First-principles data

rev-vdW-DF2 run on CH₃CH₂O/Ru(0001) with 1.9 EtCp nm⁻² preadsorbed, A = 1.59 nm² (remark: this method missed its lab check on clean surfaces; the clean surface's cell may differ in width) finished: change in adsorbate binding energy from the clean surface (positive = weakened, negative = strengthened) = 0.17 eV